Simulation summary

* AlF2(ads) → AlF(ads) + F(ads) on the Ru(0001) surface: rev-vdW-DF2 (remark: this method missed its lab check) activation barrier from the adsorbed reactant 0.97 eV
* the reaction SiH2CH2CHCH2* → SiHCH2CHCH2* + H* on Si-terminated PtSi(011) (axes b < a < c): optB88-vdW//rev-vdW-DF2 (remark: the same calculation in rev-vdW-DF2 missed its lab check) activation barrier from the adsorbed reactant 0.37 eV
* cleavage of bromine from surface-bound TiBr4, with TiBr3 and Br both staying adsorbed, on C54-TiSi2(111) terminated by silicon: optB88-vdW//rev-vdW-DF2 (remark: the same calculation in rev-vdW-DF2 missed its lab check) activation barrier from the adsorbed reactant 0.23 eV, energy of the transition state relative to the gas-phase reactant -0.75 eV
* surface decomposition of CH3NCH* to CH2NCH* + H* on the Si termination of CoSi2(111): optB88-vdW//rev-vdW-DF2 (remark: the same calculation in rev-vdW-DF2 missed its lab check) activation barrier from the adsorbed reactant 1.34 eV
* the reaction Si(CH3)(N(CH3)2)* → N(CH3)2* + SiCH3* on Mo(110): r2SCAN+rVV10//rev-vdW-DF2 (remark: the same calculation in rev-vdW-DF2 missed its lab check) activation barrier from the adsorbed reactant 0.27 eV
* the reaction hfac* → CF2C(O)CHC(CF3)O* + F* on Al-terminated θ-CuAl2(001), hfac: hexafluoroacetylacetonate: optB88-vdW//rev-vdW-DF2 (remark: the same calculation in rev-vdW-DF2 missed its lab check; the surface itself rearranges) activation barrier from the adsorbed reactant 0.46 eV
* reaction SiCl2N(C(CH3)(NCH3))(CH3)* → Me-amd* + SiCl2* on Sc/Si-terminated ScSi(010) (axes c < a < b), Me-amd: N,N'-dimethylacetamidinate: r2SCAN+rVV10//rev-vdW-DF2 (remark: the same calculation in rev-vdW-DF2 missed its lab check; the program warned about an electronic state; further bonds break past the saddle) activation barrier from the adsorbed reactant 0.26 eV
* the reaction CHNH2* → NH2* + CH* on Si-terminated MnP-type RhSi(011) (axes b < a < c): RPBE//rev-vdW-DF2 activation barrier from the adsorbed reactant 0.99 eV
* SiCl2I2(a) → SiCl2I(a) + I(a) on the (110) face of CsCl-prototype RuSi terminated by both Ru and Si: r2SCAN+rVV10//rev-vdW-DF2 (remark: the same calculation in rev-vdW-DF2 missed its lab check; it probably has a faster way to split) activation barrier from the adsorbed reactant 0.35 eV, energy of the transition state relative to the gas-phase reactant -0.81 eV
* the reaction ZnF2* → ZnF* + F* on Ir(111): rev-vdW-DF2 (remark: this method missed its lab check) activation barrier from the adsorbed reactant 0.15 eV, energy of the transition state relative to the gas-phase reactant -1.20 eV
* BH2F(ads) → BHF(ads) + H(ads) on the Rh(111) surface: rev-vdW-DF2 (remark: this method missed its lab check; the path may rise further; only an estimate, as no saddle converged; further bonds break past the saddle) activation barrier from the adsorbed reactant 0.00 eV, energy of the transition state relative to the gas-phase reactant -0.10 eV
* cyclo[C(CHC)CHCHCHCH](ads) → CHCHC(CHC)CHCH(ads) on Ni(111): RPBE//rev-vdW-DF2 activation barrier from the adsorbed reactant 1.11 eV
* the reaction Al(N(CH3)2)2(acac)* → Al(N(CH3)2)(acac)* + N(CH3)2* on Al/Co-terminated CoAl(110), acac: acetylacetonate: rev-vdW-DF2 (remark: this method missed its lab check; the program warned about an electronic state) activation barrier from the adsorbed reactant 0.95 eV, energy of the transition state relative to the gas-phase reactant -1.64 eV
* the reaction SiH4* → SiH3* + H* on Cu(111): RPBE//rev-vdW-DF2 (remark: the reactant is unbound in this method, so this means little) activation barrier from the adsorbed reactant 0.04 eV
* reaction Rh(acac)* → Rh* + acac* on Al/Rh-terminated RhAl(110), acac: acetylacetonate: optB88-vdW//rev-vdW-DF2 (remark: the same calculation in rev-vdW-DF2 missed its lab check; an earlier saddle may be higher) activation barrier from the adsorbed reactant 1.03 eV
* the reaction Ta(HN(CH3)2)(NH)* → Ta(NH)* + HN(CH3)2* on N-terminated ε-TaN(10-11): r2SCAN+rVV10//rev-vdW-DF2 (remark: the same calculation in rev-vdW-DF2 missed its lab check; the barrier may be too low, as DFT didn't follow the whole path; the barrier may be far too high, as the path may not begin at the reactant's lowest pose) activation barrier from the adsorbed reactant 1.15 eV